Calculated properties

Q: What does r2SCAN ΔSCF on r2SCAN+rVV10 geometries give for a surface Ru atom (bonded to 9 Ru, and to C of the adsorbate; level with the adsorbate-free surface's top heavy atom) beside reacted Ru(EtCp)2 (rearranged) on bare Ru(0001) surface (0.99 nm⁻² coverage) (remark: its lab check passed, but had no case like this; other products may be lower)?
A: The core-level Ru 3d5/2 binding energy (from the Fermi level, calibrated to one measured line) is 279.71 eV, the core-level Ru 3d5/2 binding-energy shift (relative to the substrate's own line) is -0.29 eV, the initial-state part of the Ru 3d5/2 shift (relative to the substrate's own line) is -0.25 eV and the final-state (screening) part of the Ru 3d5/2 shift (relative to the substrate's own line) is -0.04 eV.